DFT results

According to BEEF-vdW, a neutral oxygen interstitial in Ti-In-Ga compound Ti$_2$InGa (P4/mmm, No. 123) (calculated in a cell of 32 atoms) has a density of states within about 0.4 eV of the Fermi energy of 0.753 states/eV per atom.
According to HSE, the Ti-Zn-Ga compound Ti$_4$ZnGa$_{11}$ (P4mm, No. 99) has a density of states within about 0.4 eV of the Fermi energy of 0.233 states/eV per atom.
At the GGA-PBEsol level, the Ti-Cr-Co compound Ti$_2$CrCo (P4/mmm, No. 123) shows a density of states within about 0.4 eV of the Fermi energy of 0.967 states/eV per atom.
At the HSEsol level, hafnium-site tantalum (site 2 of 3) in Hf-Ti-In compound Hf$_3$TiIn (Cmcm, No. 63) (with 8.33% tantalum) shows a density of states within about 0.4 eV of the Fermi energy of 0.642 states/eV per atom.
At the r²SCAN level, nitrogen-site phosphorus in Cr$_3$CN (Cmcm, No. 63) (substituted fraction x = 1/6) shows a density of states within about 0.4 eV of the Fermi energy of 0.837 states/eV per atom.
At the GGA-PBEsol level, aluminum-site iron in gamma titanium monoaluminide (with 12.5% iron) shows a density of states within about 0.4 eV of the Fermi energy of 0.902 states/eV per atom, a spin polarization near the Fermi level of -2.89 %, a net μ$_{spin}$ per cell of 0.137 μB and a maximum local spin moment of 0.438 μB.
According to rev-vdW-DF2, the Ba-Ag-Zn compound BaAg$_{10}$Zn$_2$ (P$\bar{1}$, No. 2) has a density of states within about 0.4 eV of the Fermi energy of 0.333 states/eV per atom.
At the TM level, chromium-site zirconium in Ta-Cr compound TaCr$_2$ (Fd$\bar{3}$m, No. 227) (substituted fraction x = 1/16) shows a density of states within about 0.4 eV of the Fermi energy of 0.919 states/eV per atom.
At the GGA-PBEsol level, germanium-site lead in antiperovskite Ca$_3$GeN (substituted fraction x = 1/8) shows a density of states within about 0.4 eV of the Fermi energy of 0.659 states/eV per atom.
At the r²SCAN level, titanium-site zirconium (site 3 of 4) in titanium niobium vanadium nitride (Ti$_4$Nb$_3$VN$_8$) (Cm, No. 8) (substituted fraction x = 1/12) shows a density of states within about 0.4 eV of the Fermi energy of 0.422 states/eV per atom.
At the optPBE-vdW level, a neutral vacancy on the hafnium sublattice (site 2 of 2) in hafnium tungsten iridium oxide (Hf$_2$WIrO$_8$) (Cmm2, No. 35) (calculated in a cell of 24 atoms) shows a density of states within about 0.4 eV of the Fermi energy of 0.425 states/eV per atom.
According to HSEsol, a neutral Zn interstitial in NiZnGa (Pmmm) (36-atom cell) has a density of states within about 0.4 eV of the Fermi energy of 0.274 states/eV per atom.
According to r²SCAN+SOC, Y$_3$Sc$_2$SiTe$_5$ (C2/m, No. 12) has a density of states within about 0.4 eV of the Fermi energy of 0.301 states/eV per atom.
At the HISS level, sulfur-site bromine in PtPS (P2$_1$3, No. 198) (substituted fraction x = 1/16) shows a density of states within about 0.4 eV of the Fermi energy of 0.344 states/eV per atom.
At the LAK level, the Nb-Mo-Al compound Nb$_3$Mo$_9$Al$_4$ (P$\bar{4}$m2, No. 115) shows a density of states within about 0.4 eV of the Fermi energy of 0.472 states/eV per atom.
According to GGA-PBEsol, a neutral B-on-Al antisite (site 1 of 5) in Al5BN3As3 (P3m1) (48-atom cell) has a density of states within about 0.4 eV of the Fermi energy of 0.124 states/eV per atom.